DFT results

When BaUTe4 (C2/m) is calculated with DFT-r2SCAN (remark: doubtful), the formation energy is -1.27 eV/atom. When wurtzite CdS (P63mc) is calculated with PBEsol+U, the computed widest gap near the Fermi level is 1.051 eV and the computed gap between filled and empty levels is 1.051 eV. Experiment gives it a band gap of 2.4 eV (greenockite). When a neutral Ta vacancy in ScTaC2 (Pmmn) (32-atom cell, from the pure elements) is calculated with PET-OMAD-S (machine-learned potential), the formation energy is 9.26 eV. We ran optB88-vdW on a neutral molybdenum vacancy defect (v$_\text{Mo}$) in a sheet of NbMoSe$_{4}$ (36 atoms per supercell) and found that its work function is 5.53 eV. We ran DFT-PBEsol on Y$_{5}$Ir$_{4}$Ni (P4/mmm) and found that its lowest optical phonon at the zone centre (negative if imaginary) is 38.87 cm⁻¹. We ran DFT-HSE06 on a neutral indium vacancy defect (v$_\text{In}$) (next to 2 Zn) in Sr$_{2}$ZnIn$_{2}$ (C2/m) (30 atoms per supercell) and found that its density of states within about 0.4 eV of the Fermi level is 0.543 states/eV per atom. When magnesium at the silver position (Mg$_\text{Ag}$) (4-fold site) in Sr$_{2}$Ag$_{3}$InBi$_{4}$ (C222) (1 of 9 replaced) is calculated with DFT-r2SCAN, the density of states within about 0.4 eV of the Fermi level is 0.256 states/eV per atom. When BaMgAg2V2O8 (P-3) is calculated with SevenNet-0+D3(BJ) (machine-learned potential), the elastic constant C44 is 26.58 GPa and the Poisson's ratio (Hill average) is 0.357. When InGa5As4Sb2 (P3m1) is calculated with DFT-HSE06, the computed widest gap near the Fermi level is 0.303 eV and the computed gap between filled and empty levels is 0.303 eV. When the NaMgCuF$_{6}$ (11$\bar{2}$0) surface (P312) (10.3 Å thick layer) is calculated with DFT-HSE06 (remark: doubtful: the run may have ended in a false, metastable or unconverged electronic or spin state), the computed band gap is 2.79 eV. We ran OFR2 on iridium at the rhodium position (Ir$_\text{Rh}$) (site 1 of 5) in Rh$_{12}$CoNi$_{3}$ (P4/mmm) (dopant: Ir, 8.33%) (remark: doubtful) and found that its net spin moment of the cell is 8.647 μB. When the (110) surface of CdGeN$_{2}$ (cadmium germanium nitride) (I$\bar{4}$2d) (3.5 Å thick layer) is calculated with r2SCAN+D3(BJ), the electron affinity is 4.03 eV. When a neutral copper interstitial defect (Cu$_\text{i}$) in ScBi$_{3}$Sb$_{2}$Te$_{9}$ (P3m1) (45 atoms per supercell) is calculated with DFT (LDA), the computed widest gap near the Fermi level is 0.381 eV and the computed gap between filled and empty levels is 0.000 eV. We ran LAK on ScIn$_{3}$Cr$_{2}$O$_{12}$ (Amm2) (remark: doubtful) and found that its hole mass (harmonic mean over directions) is 1.469 m_e. When Ag$_{2}$ZnIn (I4/mmm) is calculated with DFT (LDA), the density of states within about 0.2 eV of the Fermi level is 0.286 states/eV per atom and the mean Fermi velocity is 11.13 10⁵ m/s. We ran DFT-r2SCAN on the tetragonal SFRO (100) surface (5.5 Å thick layer) and found that its electron affinity is 3.27 eV.